First-principles data

Task: estimate the r²SCAN+rVV10 result for the reaction Si-H + HCl → Si-Cl + H2 of one molecule with one Si-H bond in H12Si108 model of a-Si:H with 10% H (at one 1.5 Å bond picked as typical, with the attacked Si bonded to H at 1.50, Si at 2.33, Si at 2.35 and Si at 2.48 Å, and the leaving H to 1 Si, with the molecule beside it, before it reacts) (remark: a learned potential made the glass).
Answer: net atomic charge on the attacked Si (Bader) 0.40 e, AIM charge on the departing hydrogen atom -0.61 e, QTAIM charge of the molecule's Cl atom -0.43 e and q_Bader(transferred H) 0.33 e